Simulation summary

BrITl2 (space group Cmcm) by r2SCAN+rVV10 => net moment 0.00 μB per atom
RbZn4As3 (space group P4/mmm) by DFT-HSE06 => net moment 0.00 μB per atom
ScHf2Ru3Si3 (space group Amm2) by r2SCAN+rVV10 => net moment 0.00 μB per atom
OsTaV2 (space group Fm-3m) by DFT-r2SCAN => net moment 0.00 μB per atom
CaCd2N (space group P4/nmm) by DFT-PBE => net moment 0.00 μB per atom
BaIn2O4 (space group Fd-3m) by DFT-r2SCAN => net moment 0.00 μB per atom
LiGa2 (space group Pmma) by DFT-r2SCAN => net moment 0.00 μB per atom
CaLa2SnO6 (space group R-3) by DFT-r2SCAN => net moment 0.00 μB per atom
Pd5H4 (space group I4/m) by DFT-r2SCAN => net moment 0.00 μB per atom
NbS2Tl (space group P-6m2) by r2SCAN+rVV10 => net moment 0.00 μB per atom
BF4In (space group Pbcn) by r2SCAN+rVV10 => net moment 0.00 μB per atom
CaGeNi (space group P4/nmm) by DFT-r2SCAN => net moment 0.00 μB per atom
Ca3UAs4 (space group I4/mmm) by r2SCAN+rVV10 => net moment 0.00 μB per atom
Ac2GeO10RaSn2 (space group P4/mmm) by DFT-HSE06 => net moment 0.00 μB per atom
LiAgNb2O6 (space group R3) by DFT-r2SCAN => net moment 0.00 μB per atom
In3Te4Y (space group Pm-3m) by r2SCAN+rVV10 => net moment 0.00 μB per atom
BrK3S (space group Pm-3m) by r2SCAN+rVV10 => net moment 0.00 μB per atom
Cl4SW (space group I4) by r2SCAN+D4 => net moment 0.00 μB per atom
C2LuMo (space group Pnma) by DFT-r2SCAN => net moment 0.00 μB per atom
O3U (space group Immm) by r2SCAN+D4 => net moment 0.00 μB per atom
BaIn2Pt2 (space group I4/mmm) by DFT-r2SCAN => net moment 0.00 μB per atom
AlAsO4 (space group Cmmm) by DFT-r2SCAN => net moment 0.00 μB per atom
monoclinic AgCNS by DFT-r2SCAN => net moment 0.00 μB per atom
F15PrZr3 (space group R3m) by DFT-r2SCAN (remark: 4f moments left out) => net moment 0.00 μB per atom
Br6InNaZr (space group R3) by vdW-DF-cx => net moment 0.00 μB per atom
Pd2InSe3 (space group P-3m1) by r2SCAN+rVV10 => net moment 0.00 μB per atom
CuAlTe2 (space group P-4m2) by DFT-HSE06 => net moment 0.00 μB per atom
ClH2ISr2 (space group P4mm) by DFT-r2SCAN => net moment 0.00 μB per atom
BaLiP (space group P63/mmc) by DFT-HSE06 => net moment 0.00 μB per atom
CeNiPb (space group F-43m) by DFT-PBEsol => net moment 0.00 μB per atom
Ga2HfS4Cl2 (space group P-3m1) by r2SCAN+rVV10 => net moment 0.00 μB per atom
Cs3HfITe3 (space group P63) by r2SCAN+rVV10 => net moment 0.00 μB per atom